Relaxed structures from a DFT study of As substituting for Si at the metastable form of the coincidence interface of tetragonal MoSi2(110) with O-terminated α-quartz SiO2(0001)

They can include metastable forms and reference structures, such as a clean host or a free molecule. Learned potentials proposed many of the starting structures, and made any amorphous part.

A periodic cell (AsMo47O84Si128), relaxed in r2SCAN with the first 48 atoms held:
260
Lattice="13.5521 0 0 6.7438 11.755 0 -0.3492 -0.0214 22.9423" pbc="T T T"
Si 16.511 5.204 0.283
Si 14.201 8.97 0.311
Si 11.928 5.315 0.405
Si 16.348 10.415 0.366
Si 7.39 2.471 0.475
Si 7.372 5.053 0.524
Si 7.349 10.39 0.49
Si 11.913 10.464 0.505
Si 9.685 6.475 0.552
Si 2.932 2.704 0.697
Mo 14.153 3.912 0.733
Mo 16.514 7.814 0.707
Mo 9.684 11.626 0.666
Mo 9.665 3.846 0.772
Si 14.214 6.468 0.814
Mo 7.365 7.794 0.77
Mo 11.899 7.837 0.845
Mo 18.674 11.575 0.752
Mo 14.141 11.664 0.805
Si 5.2 1.276 0.875
Si 9.543 1.252 0.949
Mo 5.162 3.832 0.851
Si 5.188 6.374 0.884
Si 9.77 9.127 0.893
Si 18.676 9.068 0.992
Si 13.552 1.611 1.136
Si 11.629 4.915 20.429
Si 16.412 6.561 20.674
Si 6.897 3.696 20.789
Si 12.889 10.057 20.752
Si 10.749 0.169 20.889
Si 2.037 1.526 20.91
O 11.441 3.391 20.943
Si 7.869 8.209 20.998
O 2.691 5.187 21.535
O 13.506 8.804 21.571
O 2.252 0.127 21.681
O 7.321 2.45 21.734
O 11.479 5.898 21.707
O 16.265 7.817 21.652
O 6.627 4.956 21.784
O 17.121 10.687 21.896
O 12.354 11.065 21.929
O 11.217 1.247 22.045
O 7.086 9.258 22.014
O 1.825 2.641 22.101
O 8.364 7.029 22.054
Si 11.406 2.902 22.54
Mo 1.791 1.878 2.914
Si 8.568 3.199 2.947
Si 10.798 4.494 2.889
Si 15.301 4.522 2.928
Si 15.344 7.139 2.95
Si 13.053 8.446 2.947
Si 8.543 11.03 2.918
Si 13.062 11.013 2.935
Si 17.539 11.028 2.919
Si 8.527 0.546 3.041
Si 4.023 0.556 2.975
Mo 6.282 1.881 3.045
Mo 10.824 1.867 3.024
Si 4.041 3.221 2.995
Si 13.039 3.299 2.96
Si 6.295 4.475 2.961
Mo 4.026 5.825 3.041
Mo 8.55 5.817 2.971
Mo 13.065 5.834 2.993
Si 6.304 7.108 3.006
Si 10.813 7.124 2.973
Si 8.507 8.402 2.963
Si 17.525 8.414 3.048
Mo 6.288 9.722 3.044
Mo 10.78 9.738 3.048
Mo 15.316 9.722 3.042
Si 13.06 0.467 3.098
Si 5.179 1.242 5.24
Si 9.702 1.249 5.25
Si 0.659 1.252 5.243
Si 2.882 2.54 5.221
Mo 14.191 3.841 5.226
Si 7.433 5.154 5.229
Si 11.931 5.16 5.247
Si 9.653 6.441 5.209
Si 5.14 6.451 5.238
Si 14.168 6.459 5.219
Si 9.669 9.073 5.226
Si 14.191 9.083 5.23
Si 16.42 10.373 5.242
Mo 9.637 11.701 5.231
Si 7.426 2.542 5.254
Si 11.926 2.55 5.258
Mo 9.681 3.846 5.259
Mo 5.156 3.856 5.251
Si 2.892 5.159 5.256
Mo 7.41 7.755 5.26
Mo 11.925 7.759 5.252
Mo 16.436 7.769 5.279
Si 5.156 9.074 5.251
Si 7.405 10.361 5.262
Si 11.919 10.37 5.253
Mo 14.18 11.678 5.271
Mo 18.687 11.688 5.273
Si 4.017 0.573 7.449
Si 8.53 0.629 7.535
Si 13.043 0.589 7.516
Mo 1.751 1.901 7.488
Mo 6.261 1.867 7.455
Mo 10.803 1.91 7.523
Si 4.042 3.206 7.49
Si 6.284 4.46 7.529
Si 15.317 4.493 7.545
Mo 4.018 5.819 7.497
Mo 8.549 5.792 7.525
Mo 13.06 5.795 7.516
Si 6.288 7.106 7.516
Si 10.805 7.107 7.47
Si 15.309 7.128 7.495
Si 8.532 8.408 7.509
Si 13.078 8.437 7.533
Si 17.579 8.425 7.522
Mo 6.274 9.708 7.484
Mo 10.774 9.709 7.481
Si 8.514 11.026 7.503
Si 13.028 11.03 7.511
Si 17.568 11.056 7.519
Si 8.559 3.195 7.567
Si 13.052 3.196 7.563
Si 10.799 4.472 7.591
Mo 15.287 9.711 7.56
Si 5.122 1.215 9.645
Si 0.59 1.271 9.716
Si 2.934 2.463 9.664
Mo 5.149 3.862 9.662
Si 7.396 5.227 9.731
Si 9.711 6.452 9.725
Si 14.22 6.486 9.717
Mo 7.448 7.744 9.729
Mo 11.989 7.783 9.715
Mo 16.444 7.825 9.732
Si 7.346 10.341 9.746
Si 16.43 10.444 9.698
Mo 14.102 11.619 9.707
Mo 9.574 11.669 9.674
Mo 18.703 11.729 9.684
Si 9.756 1.247 9.789
Mo 14.296 3.834 9.824
Si 12.037 5.083 9.805
Si 2.965 5.22 9.772
Si 5.108 6.475 9.763
Si 9.705 9.047 9.762
Si 5.214 9.117 9.79
Si 11.831 10.383 9.763
Mo 9.717 3.838 9.86
Mo 14.176 9.181 10.368
As 7.345 2.972 10.68
Mo 11.935 2.48 10.805
Si 6.767 0.756 11.912
Si 15.545 3.884 11.925
Si 8.875 11.32 11.924
O 10.066 3.747 12.005
Si 7.55 6.784 11.96
Si 16.631 8.668 11.958
Si 12.294 7.575 12.053
O 3.442 3.185 12.378
O 5.328 1.228 12.58
O 12.449 1.922 12.606
O 15.481 9.651 12.659
O 7.508 11.721 12.731
O 8.612 5.858 12.785
O 9.538 10.162 12.834
O 6.183 6.742 12.892
O 13.523 6.894 12.868
O 17.935 8.803 12.931
O 7.704 0.35 13.195
O 15.229 4.842 13.198
O 11.28 8.103 13.198
Si 9.356 4.463 13.265
Si 4.438 2.337 13.374
Si 13.313 0.948 13.567
Si 5.396 7.845 13.782
Si 15.111 10.769 13.827
Si 14.287 5.939 13.928
Si 10.333 9.231 13.865
O 5.497 3.316 14.106
O 8.191 3.596 14.067
O 10.516 4.865 14.333
O 3.442 1.553 14.387
O 12.291 0.06 14.464
O 14.32 1.776 14.55
O 6.532 8.774 14.458
O 16.441 11.201 14.61
O 9.219 8.434 14.705
O 11.296 10.211 14.705
O 13.167 5.18 14.789
O 15.296 6.878 14.777
O 4.449 7.085 14.839
O 13.999 10.058 14.753
Si 6.853 3.502 14.998
Si 2.166 1.782 15.374
Si 11.679 5.053 15.427
Si 17.76 11.645 15.445
Si 7.802 8.629 15.458
Si 12.631 10.179 15.618
Si 16.633 6.986 15.696
O 6.654 4.884 15.818
O 6.928 2.254 16.048
O 2.308 3.238 16.033
O 10.73 1.291 16.208
O 11.379 6.432 16.225
O 7.888 9.975 16.316
O 11.743 3.761 16.396
O 7.591 7.328 16.356
O 12.644 11.564 16.428
O 2.215 0.623 16.5
O 12.537 8.867 16.538
O 18.049 10.466 16.522
O 3.237 5.66 16.582
O 16.469 8.321 16.59
Si 7.18 5.899 16.958
Si 6.481 1.136 17.141
Si 11.177 2.485 17.209
Si 2.563 4.329 17.188
Si 11.91 7.558 17.253
Si 8.417 11.098 17.33
Si 17.261 9.418 17.486
O 8.514 5.253 17.596
O 14.674 4.735 17.796
O 7.814 0.686 17.956
O 9.878 2.994 18.036
O 5.994 6.196 18.017
O 5.292 1.685 18.1
O 13.134 6.944 18.096
O 10.634 8.041 18.135
O 12.342 1.921 18.192
O 7.139 11.533 18.203
O 3.591 3.733 18.266
O 16.152 10.259 18.327
O 9.604 10.5 18.259
O 4.81 8.629 18.384
Si 9.249 4.336 18.695
Si 14.059 5.838 18.813
Si 15.227 11.412 19.011
Si 13.132 0.837 19.1
Si 4.433 2.641 19.099
Si 5.45 7.296 19.083
Si 10.239 9.272 19.115
O 10.468 5.203 19.332
O 15.287 6.601 19.508
O 8.127 3.949 19.781
O 13.114 5.034 19.832
O 11.609 9.714 19.833
O 14.027 10.737 19.84
O 18.789 11.72 19.948
O 9.46 0.521 19.991
O 0.665 1.579 20.043
O 3.351 1.823 19.993
O 5.51 3.402 20.022
O 4.326 6.582 19.972
O 6.754 7.715 19.958
O 9.138 8.796 20.21

A periodic cell (AsMo47O84Si128), relaxed in r2SCAN with the first 48 atoms held:
260
Lattice="13.5521 0 0 6.7438 11.755 0 -0.3492 -0.0214 22.9423" pbc="T T T"
Si 16.511 5.204 0.283
Si 14.201 8.97 0.311
Si 11.928 5.315 0.405
Si 16.348 10.415 0.366
Si 7.39 2.471 0.475
Si 7.372 5.053 0.524
Si 7.349 10.39 0.49
Si 11.913 10.464 0.505
Si 9.685 6.475 0.552
Si 2.932 2.704 0.697
Mo 14.153 3.912 0.733
Mo 16.514 7.814 0.707
Mo 9.684 11.626 0.666
Mo 9.665 3.846 0.772
Si 14.214 6.468 0.814
Mo 7.365 7.794 0.77
Mo 11.899 7.837 0.845
Mo 18.674 11.575 0.752
Mo 14.141 11.664 0.805
Si 5.2 1.276 0.875
Si 9.543 1.252 0.949
Mo 5.162 3.832 0.851
Si 5.188 6.374 0.884
Si 9.77 9.127 0.893
Si 18.676 9.068 0.992
Si 13.552 1.611 1.136
Si 11.629 4.915 20.429
Si 16.412 6.561 20.674
Si 6.897 3.696 20.789
Si 12.889 10.057 20.752
Si 10.749 0.169 20.889
Si 2.037 1.526 20.91
O 11.441 3.391 20.943
Si 7.869 8.209 20.998
O 2.691 5.187 21.535
O 13.506 8.804 21.571
O 2.252 0.127 21.681
O 7.321 2.45 21.734
O 11.479 5.898 21.707
O 16.265 7.817 21.652
O 6.627 4.956 21.784
O 17.121 10.687 21.896
O 12.354 11.065 21.929
O 11.217 1.247 22.045
O 7.086 9.258 22.014
O 1.825 2.641 22.101
O 8.364 7.029 22.054
Si 11.406 2.902 22.54
Mo 1.794 1.878 2.916
Si 8.57 3.2 2.94
Si 10.8 4.498 2.886
Si 15.303 4.524 2.924
Si 15.347 7.141 2.945
Si 13.055 8.448 2.943
Si 8.544 11.03 2.919
Si 13.064 11.014 2.929
Si 17.542 11.028 2.918
Si 8.527 0.547 3.037
Si 4.023 0.557 2.97
Mo 6.284 1.885 3.043
Mo 10.829 1.866 3.02
Si 4.043 3.224 2.994
Si 13.043 3.302 2.955
Si 6.297 4.477 2.957
Mo 4.03 5.828 3.045
Mo 8.55 5.822 2.974
Mo 13.068 5.836 2.993
Si 6.306 7.11 3.007
Si 10.816 7.126 2.972
Si 8.507 8.404 2.963
Si 17.527 8.415 3.049
Mo 6.289 9.722 3.05
Mo 10.781 9.74 3.05
Mo 15.321 9.723 3.045
Si 13.063 0.466 3.097
Si 5.185 1.242 5.213
Si 0.663 1.255 5.24
Si 9.712 1.255 5.233
Si 2.886 2.542 5.216
Si 11.934 2.553 5.247
Mo 14.196 3.843 5.225
Mo 9.688 3.854 5.244
Si 7.439 5.161 5.224
Si 11.935 5.164 5.237
Si 9.656 6.447 5.213
Si 5.143 6.456 5.24
Si 14.17 6.463 5.213
Si 9.674 9.076 5.226
Si 14.195 9.087 5.224
Si 16.424 10.375 5.242
Mo 9.644 11.704 5.239
Si 7.431 2.549 5.252
Mo 5.162 3.854 5.258
Si 2.893 5.163 5.252
Mo 7.411 7.765 5.273
Mo 11.93 7.765 5.252
Mo 16.438 7.772 5.287
Si 5.16 9.079 5.26
Si 7.406 10.363 5.271
Si 11.925 10.374 5.252
Mo 14.18 11.686 5.271
Mo 18.696 11.684 5.277
Si 4.033 0.581 7.449
Si 8.563 0.611 7.486
Si 13.043 0.598 7.519
Mo 1.765 1.9 7.484
Mo 6.308 1.892 7.498
Mo 10.803 1.915 7.496
Si 4.043 3.208 7.48
Si 8.579 3.211 7.541
Si 13.058 3.2 7.55
Si 6.288 4.5 7.512
Si 15.319 4.495 7.539
Mo 4.02 5.819 7.499
Mo 8.555 5.798 7.525
Mo 13.064 5.798 7.512
Si 6.288 7.107 7.538
Si 10.814 7.109 7.47
Si 15.311 7.131 7.491
Si 8.541 8.406 7.519
Si 13.084 8.437 7.518
Si 17.57 8.42 7.516
Mo 6.27 9.703 7.524
Mo 10.789 9.721 7.483
Si 8.528 11.035 7.495
Si 13.04 11.039 7.518
Si 17.574 11.054 7.532
Si 10.813 4.481 7.576
Mo 15.284 9.732 7.571
Mo 5.142 3.828 9.629
Mo 11.956 0.014 9.688
Si 0.609 1.275 9.712
Si 5.106 1.264 9.666
Si 2.926 2.469 9.672
Si 9.707 6.452 9.73
Si 14.221 6.48 9.704
Mo 7.462 7.726 9.739
Mo 12.006 7.791 9.712
Mo 16.407 7.831 9.738
Si 7.449 10.384 9.71
Si 16.356 10.518 9.725
Mo 9.604 11.677 9.678
Mo 14.093 11.722 9.735
Si 9.774 1.311 9.764
Si 7.363 2.581 9.772
Mo 14.294 3.833 9.815
Mo 9.721 3.867 9.829
Si 7.459 5.113 9.774
Si 12.041 5.07 9.806
Si 2.958 5.207 9.779
Si 5.111 6.374 9.784
Si 9.727 9.042 9.766
Si 11.851 10.392 9.754
As 5.278 9.175 10.004
Mo 14.178 9.133 10.391
Mo 11.968 2.44 10.813
Si 6.678 0.556 11.948
Si 15.51 3.883 11.927
Si 8.881 11.332 11.925
O 9.88 3.71 11.972
Si 7.518 6.764 11.957
Si 16.601 8.677 11.975
Si 12.283 7.575 12.052
O 3.395 3.17 12.392
O 5.315 1.257 12.538
O 12.457 1.96 12.637
O 0.766 -0.011 12.72
O 15.429 9.61 12.705
O 8.547 5.856 12.839
O 6.121 6.735 12.85
O 9.52 10.16 12.839
O 13.504 6.899 12.883
O 17.883 8.799 12.979
O 15.188 4.827 13.207
O 11.23 8.067 13.179
O 7.554 0.229 13.283
Si 9.276 4.44 13.266
Si 4.398 2.321 13.372
Si 13.308 0.95 13.573
Si 5.374 7.829 13.781
Si 14.258 5.933 13.939
Si 10.34 9.235 13.856
Si 15.086 10.703 13.896
O 5.441 3.296 14.122
O 8.123 3.562 14.069
O 10.481 4.806 14.304
O 12.279 0.048 14.45
O 3.419 1.499 14.369
O 6.546 8.742 14.424
O 14.305 1.758 14.58
O 11.372 10.213 14.62
O 16.432 11.213 14.591
O 13.125 5.184 14.79
O 15.286 6.857 14.784
O 9.246 8.487 14.762
O 4.45 7.067 14.857
O 14.056 9.973 14.893
Si 6.8 3.464 15.013
Si 2.161 1.734 15.382
Si 11.633 5.016 15.411
Si 17.755 11.625 15.436
Si 7.792 8.607 15.457
Si 12.624 10.136 15.644
Si 16.625 6.96 15.701
O 6.61 4.832 15.852
O 6.884 2.199 16.037
O 2.331 3.18 16.055
O 10.722 1.255 16.223
O 11.306 6.373 16.238
O 7.59 7.27 16.301
O 11.727 3.72 16.37
O 7.803 9.925 16.362
O 2.214 0.55 16.477
O 12.424 8.821 16.533
O 18.037 10.428 16.494
O 12.612 11.513 16.466
O 3.229 5.623 16.569
O 16.46 8.286 16.607
Si 7.17 5.868 16.955
Si 6.462 1.095 17.151
Si 11.171 2.459 17.211
Si 2.569 4.295 17.192
Si 11.864 7.493 17.261
Si 8.402 11.05 17.336
Si 17.256 9.398 17.481
O 8.51 5.227 17.587
O 14.683 4.697 17.807
O 7.812 0.665 17.946
O 9.879 2.976 18.041
O 5.999 6.197 18.02
O 13.14 6.898 18.043
O 5.288 1.657 18.118
O 12.347 1.908 18.188
O 10.625 7.966 18.197
O 9.609 10.44 18.229
O 7.157 11.528 18.231
O 3.607 3.724 18.272
O 16.155 10.249 18.322
O 4.814 8.626 18.382
Si 9.25 4.322 18.694
Si 14.066 5.818 18.803
Si 15.231 11.401 19.007
Si 13.137 0.835 19.109
Si 4.438 2.628 19.107
Si 5.452 7.295 19.084
Si 10.245 9.241 19.124
O 10.469 5.192 19.327
O 15.288 6.593 19.501
O 8.127 3.945 19.782
O 13.113 5.037 19.831
O 11.615 9.711 19.824
O 14.032 10.732 19.841
O 9.464 0.516 19.983
O 0.662 1.589 20.048
O 3.352 1.815 19.995
O 5.512 3.396 20.024
O 4.327 6.582 19.973
O 6.759 7.716 19.954
O 18.792 11.718 19.954
O 9.142 8.805 20.229

A periodic cell (AsMo47O84Si128), relaxed in r2SCAN with the first 48 atoms held:
260
Lattice="13.5521 0 0 6.7438 11.755 0 -0.3492 -0.0214 22.9423" pbc="T T T"
Si 16.511 5.204 0.283
Si 14.201 8.97 0.311
Si 11.928 5.315 0.405
Si 16.348 10.415 0.366
Si 7.39 2.471 0.475
Si 7.372 5.053 0.524
Si 7.349 10.39 0.49
Si 11.913 10.464 0.505
Si 9.685 6.475 0.552
Si 2.932 2.704 0.697
Mo 14.153 3.912 0.733
Mo 16.514 7.814 0.707
Mo 9.684 11.626 0.666
Mo 9.665 3.846 0.772
Si 14.214 6.468 0.814
Mo 7.365 7.794 0.77
Mo 11.899 7.837 0.845
Mo 18.674 11.575 0.752
Mo 14.141 11.664 0.805
Si 5.2 1.276 0.875
Si 9.543 1.252 0.949
Mo 5.162 3.832 0.851
Si 5.188 6.374 0.884
Si 9.77 9.127 0.893
Si 18.676 9.068 0.992
Si 13.552 1.611 1.136
Si 11.629 4.915 20.429
Si 16.412 6.561 20.674
Si 6.897 3.696 20.789
Si 12.889 10.057 20.752
Si 10.749 0.169 20.889
Si 2.037 1.526 20.91
O 11.441 3.391 20.943
Si 7.869 8.209 20.998
O 2.691 5.187 21.535
O 13.506 8.804 21.571
O 2.252 0.127 21.681
O 7.321 2.45 21.734
O 11.479 5.898 21.707
O 16.265 7.817 21.652
O 6.627 4.956 21.784
O 17.121 10.687 21.896
O 12.354 11.065 21.929
O 11.217 1.247 22.045
O 7.086 9.258 22.014
O 1.825 2.641 22.101
O 8.364 7.029 22.054
Si 11.406 2.902 22.54
Mo 1.792 1.879 2.915
Si 8.567 3.201 2.944
Si 10.796 4.499 2.887
Si 15.301 4.524 2.925
Si 15.345 7.141 2.947
Si 13.051 8.448 2.944
Si 8.543 11.031 2.917
Si 13.061 11.015 2.929
Si 17.538 11.03 2.916
Si 8.524 0.548 3.037
Si 4.021 0.557 2.971
Mo 6.281 1.887 3.044
Mo 10.822 1.873 3.022
Si 4.041 3.224 2.995
Si 13.04 3.303 2.956
Si 6.295 4.477 2.963
Mo 4.029 5.826 3.045
Mo 8.547 5.821 2.984
Mo 13.064 5.837 2.993
Si 6.303 7.109 3.01
Si 10.811 7.125 2.976
Si 8.506 8.404 2.964
Si 17.525 8.414 3.046
Mo 6.289 9.719 3.046
Mo 15.316 9.723 3.042
Si 13.062 0.466 3.094
Mo 10.779 9.739 3.05
Si 5.178 1.242 5.211
Si 0.659 1.257 5.237
Si 9.707 1.255 5.232
Si 2.883 2.543 5.219
Si 11.93 2.557 5.249
Mo 14.193 3.845 5.224
Si 7.436 5.163 5.24
Si 11.93 5.164 5.241
Si 9.648 6.447 5.237
Si 5.141 6.456 5.247
Si 14.165 6.463 5.213
Si 9.667 9.076 5.229
Si 14.191 9.088 5.223
Si 16.419 10.376 5.237
Mo 9.641 11.706 5.235
Si 7.426 2.549 5.262
Mo 5.158 3.853 5.267
Mo 9.68 3.858 5.257
Si 2.891 5.163 5.254
Mo 7.41 7.756 5.276
Mo 11.922 7.763 5.255
Mo 16.434 7.77 5.282
Si 5.152 9.079 5.251
Si 7.405 10.366 5.261
Si 11.92 10.374 5.252
Mo 14.175 11.689 5.269
Mo 18.687 11.691 5.262
Si 4.022 0.578 7.45
Si 8.563 0.61 7.485
Si 13.043 0.595 7.504
Mo 1.757 1.9 7.483
Mo 6.298 1.889 7.504
Mo 10.806 1.91 7.496
Si 4.031 3.209 7.485
Si 6.271 4.497 7.52
Si 15.313 4.498 7.544
Mo 4.016 5.82 7.508
Mo 13.059 5.8 7.512
Si 10.801 7.114 7.479
Si 15.302 7.133 7.483
Si 8.52 8.421 7.531
Si 13.075 8.436 7.51
Si 17.576 8.427 7.515
Mo 6.261 9.729 7.47
Mo 10.782 9.724 7.48
Si 8.511 11.03 7.503
Si 13.034 11.034 7.514
Si 17.568 11.054 7.514
Si 8.581 3.214 7.555
Si 13.051 3.198 7.553
Si 10.806 4.48 7.59
Mo 8.541 5.792 7.582
Si 6.294 7.117 7.558
Mo 15.277 9.734 7.557
Mo 5.127 3.84 9.648
Si 0.594 1.251 9.7
Si 5.091 1.253 9.672
Si 2.919 2.465 9.673
Si 14.212 6.48 9.702
Mo 7.418 7.804 9.739
Mo 12.011 7.803 9.714
Mo 16.39 7.857 9.723
Si 7.353 10.339 9.737
Si 11.842 10.39 9.745
Si 16.403 10.481 9.705
Mo 9.586 11.669 9.675
Mo 14.099 11.683 9.731
Mo 18.697 11.738 9.669
Si 9.787 1.292 9.767
Si 7.368 2.484 9.752
Mo 9.743 3.842 9.845
Mo 14.285 3.823 9.817
Si 12.033 5.081 9.805
Si 2.955 5.228 9.792
Si 5.073 6.504 9.783
Si 9.732 6.51 9.755
Si 5.189 9.137 9.774
Si 9.698 9.066 9.762
As 7.399 4.997 10.152
Mo 14.185 9.142 10.422
Mo 11.987 2.469 10.797
Si 6.694 0.534 11.944
Si 15.549 3.885 11.91
Si 7.539 6.658 11.949
Si 8.883 11.304 11.922
O 9.895 3.725 11.986
Si 16.652 8.66 11.952
Si 12.301 7.571 12.053
O 3.428 3.16 12.378
O 5.339 1.239 12.544
O 12.459 1.934 12.61
O 15.495 9.608 12.696
O 7.517 11.725 12.719
O 9.526 10.138 12.841
O 8.655 5.93 12.911
O 6.15 6.655 12.863
O 13.518 6.877 12.875
O 17.957 8.761 12.922
O 15.221 4.822 13.196
O 11.25 8.056 13.184
O 7.594 0.221 13.266
Si 9.319 4.468 13.288
Si 4.424 2.316 13.368
Si 13.323 0.947 13.562
Si 5.427 7.793 13.757
Si 14.294 5.929 13.931
Si 10.369 9.232 13.859
Si 15.126 10.698 13.884
O 5.468 3.294 14.111
O 8.145 3.602 14.078
O 10.545 4.771 14.319
O 3.44 1.507 14.371
O 6.604 8.713 14.382
O 12.304 0.053 14.458
O 14.325 1.772 14.549
O 11.415 10.223 14.587
O 16.462 11.215 14.591
O 13.18 5.183 14.812
O 15.326 6.87 14.753
O 9.299 8.505 14.808
O 4.484 7.083 14.855
O 14.089 9.967 14.877
Si 6.819 3.482 15.012
Si 2.171 1.741 15.37
Si 11.684 5.015 15.427
Si 17.778 11.638 15.443
Si 7.821 8.606 15.452
Si 12.656 10.144 15.624
Si 16.653 6.969 15.687
O 6.605 4.846 15.852
O 6.905 2.218 16.039
O 2.334 3.184 16.052
O 10.742 1.275 16.214
O 11.339 6.383 16.23
O 7.606 7.277 16.307
O 11.773 3.734 16.407
O 7.789 9.931 16.35
O 12.643 11.526 16.439
O 2.206 0.552 16.463
O 12.441 8.838 16.524
O 18.051 10.446 16.509
O 3.238 5.628 16.554
O 16.48 8.294 16.595
Si 7.172 5.878 16.955
Si 6.472 1.108 17.143
Si 11.186 2.469 17.218
Si 2.575 4.303 17.185
Si 11.882 7.509 17.253
Si 8.398 11.051 17.325
Si 17.263 9.407 17.481
O 8.506 5.23 17.59
O 14.691 4.708 17.801
O 7.813 0.675 17.953
O 9.883 2.984 18.035
O 5.997 6.21 18.015
O 13.153 6.917 18.045
O 5.285 1.659 18.103
O 12.344 1.903 18.203
O 10.637 7.976 18.185
O 9.606 10.439 18.218
O 7.16 11.528 18.23
O 3.612 3.732 18.267
O 16.149 10.252 18.314
O 4.811 8.635 18.393
Si 9.25 4.325 18.694
Si 14.068 5.824 18.8
Si 15.23 11.403 19.006
Si 13.138 0.827 19.114
Si 4.438 2.629 19.099
Si 5.45 7.3 19.086
Si 10.245 9.244 19.116
O 10.466 5.194 19.331
O 15.288 6.596 19.504
O 8.129 3.943 19.783
O 13.11 5.04 19.822
O 11.611 9.716 19.824
O 14.032 10.732 19.842
O 9.466 0.516 19.982
O 3.348 1.819 19.989
O 5.515 3.391 20.02
O 4.327 6.582 19.973
O 6.756 7.716 19.958
O 18.794 11.709 19.959
O 0.66 1.585 20.054
O 9.141 8.801 20.221
